First-principles data

crystal & space group & system & theory & remark & result \\
\hline
silicon & Fd-3m & cleavage through a sheet of Mg on Si sites in the (111) plane, 1 Mg per 4 primitive in-plane unit cells (planar density 1.95 × 10¹⁴ cm⁻²), electrically neutral cell, fracture plane between layers initially 2.36 Å apart & HSE06 on r²SCAN geometries & not checked against measurements; may depend on the slab's thickness; less certain, as the guest may lift the face's reconstruction & change in relaxed cleavage energy per magnesium atom (energy of segregation from the crystal to the cleaved surface, negative means embrittlement) -2.84 eV; relative change in relaxed W_sep vs. the pure crystal -29.1 %; energy per unit cross-sectional area to cleave into two relaxed surfaces 2.17 J/m^2 \\
rhodium & Fm-3m & cleavage through a sheet of Mg on Rh sites in the (111) plane, 1 Mg per 4 primitive in-plane unit cells (planar density 4.0 × 10¹⁴ cm⁻²), electrically neutral cell, fracture plane between layers initially 2.19 Å apart & DFT-r2SCAN & this method missed its lab check & change in relaxed cleavage energy per magnesium atom (energy of segregation from the crystal to the cleaved surface, negative means embrittlement) -0.39 eV; relative change in relaxed W_sep vs. the pure crystal -5.5 % \\